First-principles data

amorphous In-Zn oxide (In:Zn = 5:1), O atom (bonded to 3 In and 1 Zn; 2.64 Å from the defect) at interstitial H (charge -1; as H on metal; nearest metals Zn at 1.7 Å, In at 2.0 Å, Zn at 2.5 Å, Zn at 3.2 Å and In at 3.3 Å) by LAK on r2SCAN geometries (remark: such values missed their lab check; a learned potential made the glass; usually not the lowest form at this charge) -> quadrupole coupling C_Q of ¹⁷O -1.43 MHz
amorphous 1:1:4 indium-gallium-zinc oxide, O atom (bonded to 1 In and 3 Zn; 3.05 Å from the defect) at an O vacancy holding one H (charge +1; as H on metal; the missing O was bonded to 1 In and 2 Zn; nearest metals Zn at 1.7 Å, Zn at 1.7 Å, Zn at 2.8 Å, In at 3.0 Å and In at 3.3 Å) by LAK on r2SCAN geometries (remark: such values missed their lab check; a learned potential made the glass; includes a lasting rearrangement of the glass) -> quadrupole coupling C_Q of ¹⁷O 1.15 MHz
amorphous In-Ga-Zn oxide (In:Ga:Zn = 1:3:6), O atom (bonded to 1 Ga and 3 Zn; 3.02 Å from the defect) at interstitial H (charge +1; as a hydroxyl; nearest metals Ga at 2.4 Å, Ga at 2.5 Å, Zn at 2.6 Å, Zn at 2.7 Å and Ga at 2.9 Å) by r²SCAN (remark: such values missed their lab check; a learned potential made the glass) -> quadrupole coupling C_Q of ¹⁷O -3.43 MHz, field-gradient asymmetry η 0.18
amorphous In-Ga mixed oxide with a molar In-to-Ga ratio of 2:1, O atom (bonded to 3 In and 1 Ga; 3.99 Å from the defect) at interstitial H (charge -1; as a hydroxyl; nearest metals In at 2.8 Å, In at 2.9 Å, Ga at 2.9 Å, In at 3.0 Å and In at 3.1 Å) by HSE06 on r2SCAN geometries (remark: such values missed their lab check; a learned potential made the glass; metals trap two of the electrons, and in HSE06 such forms are almost never as stable as charge +1; includes a lasting rearrangement of the glass) -> quadrupole coupling C_Q of ¹⁷O 3.35 MHz
Ga2O3 (amorphous), O atom (bonded to 3 Ga; 3.22 Å from the defect) at an O vacancy (charge 0; the missing O was bonded to 4 Ga; nearest metals Ga at 1.2 Å, Ga at 1.7 Å, Ga at 2.2 Å, Ga at 2.5 Å and Ga at 3.5 Å) by HSE06 on r2SCAN geometries (remark: such values missed their lab check; a learned potential made the glass; the sign means little, as η is near 1) -> quadrupole coupling C_Q of ¹⁷O 5.44 MHz
amorphous Ga-Zn mixed oxide with a molar Ga-to-Zn ratio of 2:1, O atom (bonded to 3 Ga; 3.98 Å from the defect) at an O vacancy (charge 0; the missing O was bonded to 3 Ga; nearest metals Ga at 1.4 Å, Ga at 1.5 Å, Ga at 2.8 Å, Ga at 3.4 Å and Ga at 3.6 Å) by r²SCAN (remark: such values missed their lab check; a learned potential made the glass; includes a lasting rearrangement of the glass) -> quadrupole coupling C_Q of ¹⁷O 5.49 MHz, field-gradient asymmetry η 0.25
amorphous In-Zn oxide (In:Zn = 1:2), O atom (bonded to 1 In and 3 Zn at 1.97 to 2.21 Å), defect-free, quenched sample 7 by HSE06 on r2SCAN geometries (remark: such values missed their lab check; a learned potential made the glass) -> quadrupole coupling C_Q of ¹⁷O 1.91 MHz
amorphous Ga-Zn oxide (Ga:Zn = 5:1), O atom (bonded to 3 Ga; 2.53 Å from the defect) at interstitial H (charge -1; as H on metal; nearest metals Ga at 1.6 Å, Ga at 1.6 Å, Ga at 2.9 Å, Ga at 3.0 Å and Ga at 3.3 Å) by r²SCAN (remark: such values missed their lab check; a learned potential made the glass; usually not the lowest form at this charge) -> quadrupole coupling C_Q of ¹⁷O 5.26 MHz, field-gradient asymmetry η 0.56
amorphous In-Zn mixed oxide with a molar In-to-Zn ratio of 1:3, O atom (bonded to 4 Zn; 3.29 Å from the defect) at an O vacancy holding one H (charge +1; as H on metal; the missing O was bonded to 4 Zn; nearest metals Zn at 1.9 Å, Zn at 2.0 Å, Zn at 2.0 Å, Zn at 3.0 Å and Zn at 3.5 Å) by LAK on r2SCAN geometries (remark: such values missed their lab check; a learned potential made the glass) -> quadrupole coupling C_Q of ¹⁷O 1.26 MHz
amorphous 1:4:1 indium-gallium-zinc oxide, O atom (bonded to 3 Ga at 1.84 to 2.13 Å), pristine structure from quench run 8 by HSE06 on r2SCAN geometries (remark: such values missed their lab check; a learned potential made the glass) -> quadrupole coupling C_Q of ¹⁷O 6.20 MHz
amorphous 3:2:1 indium-gallium-zinc oxide, O atom (bonded to 3 In and 1 Ga; 2.90 Å from the defect) at interstitial H (charge -1; as H on metal; nearest metals In at 1.8 Å, Ga at 1.9 Å, Ga at 2.3 Å, In at 2.6 Å and Ga at 3.7 Å) by r²SCAN (remark: such values missed their lab check; a learned potential made the glass; usually not the lowest form at this charge; includes a lasting rearrangement of the glass) -> quadrupole coupling C_Q of ¹⁷O 3.24 MHz, field-gradient asymmetry η 0.63
InGaZnO4 (amorphous), O atom (bonded to 1 Ga and 2 Zn; 3.11 Å from the defect) at interstitial H (charge -1; as H on metal; nearest metals Ga at 1.7 Å, Zn at 1.7 Å, Zn at 2.7 Å, Ga at 3.3 Å and Ga at 3.3 Å) by r²SCAN (remark: such values missed their lab check; a learned potential made the glass; usually not the lowest form at this charge; includes a lasting rearrangement of the glass) -> quadrupole coupling C_Q of ¹⁷O 5.25 MHz, field-gradient asymmetry η 0.40
amorphous In-Ga mixed oxide with a molar In-to-Ga ratio of 1:2, O atom (bonded to 2 In and 1 Ga; 3.10 Å from the defect) at an O vacancy (charge 0; the missing O was bonded to 1 In and 2 Ga; nearest metals Ga at 1.5 Å, In at 1.5 Å, Ga at 2.5 Å, Ga at 3.3 Å and In at 3.4 Å) by r²SCAN (remark: such values missed their lab check; a learned potential made the glass) -> quadrupole coupling C_Q of ¹⁷O 5.13 MHz, field-gradient asymmetry η 0.51
amorphous 3:1:1 indium-gallium-zinc oxide, O atom (bonded to 3 In; 3.71 Å from the defect) at interstitial H (charge -1; as a hydroxyl; nearest metals Zn at 2.4 Å, Zn at 2.7 Å, In at 2.7 Å, In at 2.9 Å and In at 2.9 Å) by r²SCAN (remark: such values missed their lab check; a learned potential made the glass; metals trap two of the electrons, and in HSE06 such forms are almost never as stable as charge +1; includes a lasting rearrangement of the glass) -> quadrupole coupling C_Q of ¹⁷O 6.21 MHz, field-gradient asymmetry η 0.22
amorphous In-Ga mixed oxide with a molar In-to-Ga ratio of 1:5, O atom (bonded to 3 Ga at 1.86 to 1.90 Å), pristine structure from quench run 6 by HSE06 on r2SCAN geometries (remark: such values missed their lab check; a learned potential made the glass) -> quadrupole coupling C_Q of ¹⁷O 5.30 MHz
amorphous 5:1:6 indium-gallium-zinc oxide, O atom (bonded to 1 Ga and 3 Zn; to 1 Ga and 2 Zn without the defect; 3.16 Å from the defect) at interstitial H (charge -1; as H on metal; nearest metals Zn at 1.6 Å, In at 2.6 Å, Zn at 2.7 Å, Ga at 3.1 Å and Zn at 3.1 Å) by r²SCAN (remark: such values missed their lab check; a learned potential made the glass; usually not the lowest form at this charge; includes a lasting rearrangement of the glass) -> quadrupole coupling C_Q of ¹⁷O 2.99 MHz, field-gradient asymmetry η 0.53